Calculations on W/Os(0001) (single adatom, B step, triangular microfacet) with transition-state theory on RPBE with r2SCAN+rVV10's prefactor (remark: the same calculation in r2SCAN+rVV10 missed its lab check on barriers; the prefactor is assumed, and may be tenfold off) yield a rate per path of descending the step by exchange (25 °C) of 6.5e-05 s⁻¹, a rate per path of descending the step by exchange (100 °C) of 0.14 s⁻¹, a rate per path of descending the step by exchange (250 °C) of 900 s⁻¹ and a rate per path of descending the step by exchange (400 °C) of 110000 s⁻¹.

With ωB97M-V/SMD//B3LYP-D4, we obtain for the aqueous cleavage of the Sn-O bond of Sn(OH)3-OSi(OH)3 (a cluster model of a silicate of Sn) by H2O2 (keeping its O-O bond) (3 further explicit waters, etchant at 1 mol/L, a path on which the metal first binds the new group) (remark: this method missed its lab check; includes the metal's uptake of water; the metal may hold too few waters; forms with a further bridge, which can be much lower, were left out) a Gibbs energy of the product complex relative to the separated reactants (25 °C) of -19.6 kJ/mol.

Calculations on an O atom (bonded to 1 In and 3 Zn at 1.99 to 2.15 Å) in indium zinc oxide (amorphous, 2 In per 1 Zn) (sample 5, generated by quenching, no defect introduced) with LAK on r2SCAN geometries (remark: such values missed their lab check; a learned potential made the glass) yield a quadrupole coupling C_Q of ¹⁷O of -2.99 MHz.

Calculations on Si(CH3)3(a) → Si(CH3)2(a) + CH3(a) on the cobalt (0001) surface with r2SCAN+rVV10//rev-vdW-DF2 (remark: the same calculation in rev-vdW-DF2 missed its lab check) yield an activation barrier from the adsorbed reactant of 0.48 eV.